First-principles data

crystal, space group, system, method, mean atomic volume [Å3/atom]
Pt₂Ag₃Ti₃, R3̄m, 2/2 SL, DFT-r2SCAN, 16
Al₃CuAg₂Mo₂, P4mm, -, PET-MAD-S 1.6 (machine-learned potential), 15